According to DFT (LDA), Zr<sub>2</sub>TiMo<sub>3</sub>N<sub>6</sub> (zirconium titanium molybdenum nitride) (P312) has a volume of 10.3 Å³ per atom.
At the DFT (PBEsol) level, the Y-Al-Ga compound YAlGa (P-6m2) (constrained to the YAlSi lattice) shows a resistivity at 300 K of 23.5 μΩ cm.